Computed values

Within HSE12, YScB4 in P6/mmm is found to have a min. optical phonon freq. at Γ (imag. as negative) of 222.2 cm^-1.